Simulation summary

## Sr2HfTiO6 (I4/m, no. 87), P_O defect (4-fold site), 1 of 24 replaced
revTPSS results
total spin magnetic moment of the cell: 1 Bohr magnetons
largest local magnetic moment (spin contribution): 0.318 Bohr magnetons

## Al3PSb2 (Cm, no. 8), Sn_Al defect (next to 2 P and 2 Sb), 1 of 15 replaced
DFT (PBEsol) results
remark: doubtful
total spin magnetic moment of the cell: 0.250 Bohr magnetons
largest local magnetic moment (spin contribution): 0.026 Bohr magnetons

## WMoS3Te, Ta_W defect in a sheet, 25% Ta doping
TPSS results
remark: doubtful
total spin magnetic moment of the cell: 0.026 Bohr magnetons
largest local magnetic moment (spin contribution): 0.003 Bohr magnetons

## w-BN (P63mc, no. 186), V_B^{0} defect, 48-atom supercell at +2.4% (0001) epitaxial strain
DFT (PBE) results
total spin magnetic moment of the cell: 3 Bohr magnetons
largest local magnetic moment (spin contribution): 0.435 Bohr magnetons

## Mo4S6SeTe (Pm, no. 6), Br_S defect (site 5 of 6), 1 of 12 replaced
DFT-LDA results
remark: doubtful
total spin magnetic moment of the cell: 0.000 Bohr magnetons
largest local magnetic moment (spin contribution): 0.000 Bohr magnetons

## Zn4SnSiO8 (F-43m, no. 216), P_O defect (1-fold site), 1 of 32 replaced
DFT (PBEsol) results
total spin magnetic moment of the cell: 1 Bohr magnetons
largest local magnetic moment (spin contribution): 0.239 Bohr magnetons

## B2 CoSi, Pt_Co defect, 25% Pt doping
r2SCAN meta-GGA results
total spin magnetic moment of the cell: 2.782 Bohr magnetons
largest local magnetic moment (spin contribution): 0.926 Bohr magnetons

## YAlO3 (Imma, no. 74), Ca_Y defect, 1 of 8 replaced
DFT (PBEsol) results
remark: doubtful
total spin magnetic moment of the cell: 0.307 Bohr magnetons
largest local magnetic moment (spin contribution): 0.021 Bohr magnetons

## K2GeAs2 (Ibam), Se substituting for As, 12.5% Se
DFT (PBEsol) results
remark: doubtful: the moment doesn't fit the electron count, so bands are partly filled on this k-mesh
total spin magnetic moment of the cell: 0.840 Bohr magnetons
largest local magnetic moment (spin contribution): 0.064 Bohr magnetons

## Sc2InGaO6 (R3), neutral Sc vacancy (site 1 of 2), 40-atom cell
r2SCAN meta-GGA results
total spin magnetic moment of the cell: 3 Bohr magnetons
largest local magnetic moment (spin contribution): 0.581 Bohr magnetons

## ordered AlP0.5As0.5 (R3m, no. 160), V_As^{0} defect, 28-atom supercell under +1.2% (0001) biaxial strain ({111} of the parent cubic lattice)
DFT-LDA results
total spin magnetic moment of the cell: 1 Bohr magnetons
largest local magnetic moment (spin contribution): 0.314 Bohr magnetons

## InAlO3 (R32, no. 155), N_O defect (next to 2 Al and 2 In), 4.17% N doping
DFT (PBEsol) results
total spin magnetic moment of the cell: 0.999 Bohr magnetons

## Na3SbO3 (I-43m, no. 217), V_Na^{0} defect, cell size N_atoms = 28
DFT (PBE) results
total spin magnetic moment of the cell: 0.995 Bohr magnetons
largest local magnetic moment (spin contribution): 0.121 Bohr magnetons

## In4AlPAs4 (Cm, no. 8), Al_i^{0} defect, cell size N_atoms = 30
DFT (PBE) results
remark: doubtful: the moment doesn't fit the electron count, so bands are partly filled on this k-mesh
total spin magnetic moment of the cell: 0.556 Bohr magnetons
largest local magnetic moment (spin contribution): 0.017 Bohr magnetons

## ordered W0.5Mo0.5Te2 (P-6m2, no. 187), Al_Mo defect, 1 of 4 replaced
HSE06 hybrid DFT results
remark: doubtful
total spin magnetic moment of the cell: 1 Bohr magnetons

## AlPS4 (I-4, no. 82), Ge_P defect, 12.5% Ge doping
DFT (PBEsol) results
remark: doubtful
total spin magnetic moment of the cell: 0.497 Bohr magnetons
largest local magnetic moment (spin contribution): 0.046 Bohr magnetons

## ZrSnS3Se (P3m1, no. 156), V_S^{0} defect (site 2 of 3), cell size N_atoms = 24
PBE+D3(BJ) results
remark: doubtful: the moment doesn't fit the electron count, so bands are partly filled on this k-mesh
total spin magnetic moment of the cell: 0.885 Bohr magnetons
largest local magnetic moment (spin contribution): 0.111 Bohr magnetons

## monoclinic Ga2Se3, Ge_Ga defect (site 1 of 2), 8.33% Ge doping
MS2 results
remark: doubtful: the moment doesn't fit the electron count, so bands are partly filled on this k-mesh
total spin magnetic moment of the cell: 0.890 Bohr magnetons
largest local magnetic moment (spin contribution): 0.112 Bohr magnetons

## CoAl2O4 (Fd-3m, no. 227), Ga_Co defect, 1 of 8 replaced
DFT (PBEsol) results
remark: doubtful: the moment doesn't fit the electron count, so bands are partly filled on this k-mesh
total spin magnetic moment of the cell: 2.881 Bohr magnetons
largest local magnetic moment (spin contribution): 2.228 Bohr magnetons

## In3GaTe2Se2 (P3m1), P substituting for Se (next to 3 Ga), 1 in 8
PBE+D3(BJ) results
remark: doubtful
total spin magnetic moment of the cell: 0.135 Bohr magnetons
largest local magnetic moment (spin contribution): 0.017 Bohr magnetons

## VF2 (P42/mnm), neutral F interstitial, under +0.5% of biaxial strain in the (001) plane, 24-atom cell
DFT (PBEsol) results
total spin magnetic moment of the cell: 23 Bohr magnetons
largest local magnetic moment (spin contribution): 2.673 Bohr magnetons

## α-quartz BeF2, V_Be^{0} defect, cell size N_atoms = 27
r2SCAN+rVV10 results
total spin magnetic moment of the cell: 2 Bohr magnetons
largest local magnetic moment (spin contribution): 0.440 Bohr magnetons

## PAsO4 (Pnma, no. 62), Si_P defect, 1 of 8 replaced
PBE+D3(BJ) results
total spin magnetic moment of the cell: 1 Bohr magnetons
largest local magnetic moment (spin contribution): 0.461 Bohr magnetons

## InGaSeTe (P3m1, no. 156), Ge_Ga defect (next to 1 In and 3 Te), 1 of 8 replaced
revPBE+D3 results
remark: doubtful: the moment doesn't fit the electron count, so bands are partly filled on this k-mesh
total spin magnetic moment of the cell: 0.556 Bohr magnetons
largest local magnetic moment (spin contribution): 0.093 Bohr magnetons